Computed values

| compound | space group | system | functional | volume per atom [Å3/atom] |
|---|---|---|---|---|
| ZrSnSSe3 | Cm | under biaxial strain of -0.8% in the (100) plane | HSE06+D3(BJ) | 23.6 |